Calculated properties

Formula & Symmetry & Functional & Result \\
\hline
Ca3Co(CN)3 & P63/m, no. 176 & r2SCAN & mean Bader charge (Ca) 1.53 e; mean Bader charge (Co) 0.06 e; mean Bader charge (C) 0.13 e; mean Bader charge (N) -1.68 e \\
Ni3Sn-type Ni3In & - & r2SCAN & mean Bader charge (Ni) -0.17 e; mean Bader charge (In) 0.51 e \\
Sr2RuGa3 & P63/mmc & r2SCAN & mean Bader charge (Sr) 1.27 e; mean Bader charge (Ru) -1.05 e; mean Bader charge (Ga) -0.50 e \\
MgAg6Au5 & C2/m, no. 12 & r2SCAN & mean Bader charge (Mg) 1.62 e; mean Bader charge (Ag) 0.04 e; mean Bader charge (Au) -0.37 e \\
ZrNbCr4 & F-43m, no. 216 & r2SCAN & mean Bader charge (Zr) 1.38 e; mean Bader charge (Nb) 0.64 e; mean Bader charge (Cr) -0.50 e \\
AgP10 & P-1 & r2SCAN+rVV10 & mean Bader charge (Ag) 0.21 e; mean Bader charge (P) -0.02 e \\
Ba2InGa4Sn3 & P-4m2 & r2SCAN & mean Bader charge (Ba) 1.28 e; mean Bader charge (In) -0.17 e; mean Bader charge (Ga) -0.29 e; mean Bader charge (Sn) -0.42 e \\
Sr3ErRhO6 & R-3c & r2SCAN & mean Bader charge (Sr) 1.58 e; mean Bader charge (Er) 2.05 e; mean Bader charge (Rh) 1.18 e; mean Bader charge (O) -1.33 e \\
CaMgP2O7 & P-1, no. 2 & r2SCAN & mean Bader charge (Ca) 1.68 e; mean Bader charge (Mg) 1.79 e; mean Bader charge (P) 3.88 e; mean Bader charge (O) -1.60 e \\
LaCo2Ga5 & Immm, no. 71 & r2SCAN & mean Bader charge (La) 1.51 e; mean Bader charge (Co) -0.66 e; mean Bader charge (Ga) -0.04 e \\
Rb2Ag2HgCl6 & R-3m, no. 166 & r2SCAN+rVV10 & mean Bader charge (Rb) 0.90 e; mean Bader charge (Ag) 0.52 e; mean Bader charge (Hg) 0.95 e; mean Bader charge (Cl) -0.63 e \\
CoV2O6 & P21/c & r2SCAN+U & mean Bader charge (Co) 1.50 e; mean Bader charge (V) 2.35 e; mean Bader charge (O) -1.03 e \\
FrPaBr6 & R-3m & r2SCAN+rVV10 & mean Bader charge (Fr) 0.91 e; mean Bader charge (Pa) 2.43 e; mean Bader charge (Br) -0.56 e \\
AgAuBr3 & P-1, no. 2 & r2SCAN+rVV10 & mean Bader charge (Ag) 0.54 e; mean Bader charge (Au) 0.44 e; mean Bader charge (Br) -0.33 e \\
ZrTe3O8 & Ia-3, no. 206 & r2SCAN & mean Bader charge (Zr) 2.76 e; mean Bader charge (Te) 2.43 e; mean Bader charge (O) -1.26 e \\
SbSiTe3 & R-3, no. 148 & r2SCAN+rVV10 & mean Bader charge (Sb) 0.64 e; mean Bader charge (Si) 0.70 e; mean Bader charge (Te) -0.45 e \\
LaAl2CmO6 & Imm2 & r2SCAN & mean Bader charge (La) 2.14 e; mean Bader charge (Al) 2.59 e; mean Bader charge (Cm) 2.12 e; mean Bader charge (O) -1.58 e \\
MgTi2FeIr2Ga2 & P-4m2 & r2SCAN & mean Bader charge (Mg) 1.57 e; mean Bader charge (Ti) 1.34 e; mean Bader charge (Fe) 0.03 e; mean Bader charge (Ir) -2.15 e; mean Bader charge (Ga) 0.00 e \\
Ba5Sr2Ca12 & P-1 & r2SCAN & mean Bader charge (Ba) 0.54 e; mean Bader charge (Sr) 0.70 e; mean Bader charge (Ca) -0.34 e \\
Hf2TiRu3 & P4/mmm, no. 123 & r2SCAN & mean Bader charge (Hf) 1.56 e; mean Bader charge (Ti) 1.46 e; mean Bader charge (Ru) -1.53 e \\
SmCo4B & P6/mmm & r2SCAN & mean Bader charge (Sm) 1.47 e; mean Bader charge (Co) -0.24 e; mean Bader charge (B) -0.52 e \\
LaAu4In & F-43m, no. 216 & r2SCAN & mean Bader charge (La) 1.66 e; mean Bader charge (Au) -0.47 e; mean Bader charge (In) 0.22 e \\
Cu3Au4 & C2/m, no. 12 & r2SCAN & mean Bader charge (Cu) 0.34 e; mean Bader charge (Au) -0.25 e \\
Ra3CoTa2O9 & P-3m1, no. 164 & r2SCAN+U & mean Bader charge (Ra) 1.63 e; mean Bader charge (Co) 1.43 e; mean Bader charge (Ta) 2.93 e; mean Bader charge (O) -1.35 e \\